DFT results

Crystal  Case  Functional  Volume per cation site [Å³]  Mean in-plane stress (positive if tensile) [GPa]
antipolar orthorhombic (Pbca) Hf0.5Zr0.5O2 with Sr on 3.12% of the cation sites and compensating vacancies on 1.56% of the O sites  clamped to the polar phase's (001) plane at -1% biaxial strain, in its own lowest orientation, one quasi-random Zr16Hf15SrO63 cell  r2SCAN+rVV10  33.29  -3.1